Simulation summary

r2SCAN+U predicts that tetragonal Sr₂FeSbO₆ (space group I4/m) has an O 2p electron count per atom (filled states) of 5.2 and an oxygen 2p band centre (filled states only, valence band top at zero) of -2.27 eV.
DFT (r2SCAN) predicts that orthorhombic Mg-Ga-Al compound Mg₁₄GaAl (space group Amm2) has a ratio of absorption cross-section to particle volume for a small sphere suspended in water at wavelengths of 400 to 700 nm of 4.7 μm²/μm³ and a ratio of absorption cross-section to particle volume for a small sphere suspended in water at wavelengths of 700 to 1350 nm of 1.2 μm²/μm³.
r2SCAN+rVV10 predicts that Y4NiTeSe2 (space group P2/m) has an interband ε_2 at 3 eV of 7.6 and an interband ε_2 at 5 eV of 8.7.
DFT (r2SCAN) gives MoZnAl2 (space group I4/mmm) a resistivity–mean free path product along the worst axis of 74.4 ×10⁻¹⁶ Ω m².